compound	symmetry	system	functional	e²Qq/h (¹⁴N) [MHz]	spin-up minus spin-down electron count in the atom's Voronoi cell [electrons]
wurtzite AlN	P63mc	Li on Al's site next to Ti on Al's site, charge -2, spin 1/2, about Cs symmetry, nucleus: N with 3 Al at 1.86 to 1.87 Å and 1 Ti at 2.16 Å, 2.16 Å from the atom with the most spin	r2SCAN on HSE06 geometries	0.17	0.030